First-principles data

Within rev-vdW-DF2, the reaction Rh(acac)(cod)* → Rh(cyclo[CH2CH2CHCHCH2CHCHCH])(acac)* + H* on Rh(211) precovered with 5.6 CH3 per nm² (1.78 nm² cell, acac: acetylacetonate, cod: 1,5-cyclooctadiene) (remark: this method missed its lab check on clean surfaces' barriers; the clean surface was searched harder than the layer; it binds differently on the clean surface) is found to have a transition-state energy relative to that on the clean surface, both referenced to the gas phase of 3.24 eV.
Within optB88-vdW//rev-vdW-DF2, the reaction Ru(acac)3* + O* → Ru(CH3C(O)CHC(CH2)O)(acac)2* + OH* on Ru(0001) precovered with 5.0 O per nm² (1.59 nm² cell, acac: acetylacetonate) (remark: the same calculation in rev-vdW-DF2 missed its lab check on clean surfaces' barriers; the clean surface's cell may differ in width) is found to have a transition-state energy relative to that on the clean surface, both referenced to the gas phase of 0.98 eV.
Within rev-vdW-DF2, the reaction Ir(CH2CHCHCH2)(Cp)* → Ir(Cp)* + CH2CHCHCH2* on Ir(111) precovered with 1.9 (Cp) per nm² (1.61 nm² cell) (remark: this method missed its lab check on clean surfaces' barriers; the layer has a lower arrangement that the search missed; DFT didn't follow the whole path; it binds differently on the clean surface; the clean surface's value is doubtful) is found to have a transition-state energy relative to that on the clean surface, both referenced to the gas phase of 0.96 eV.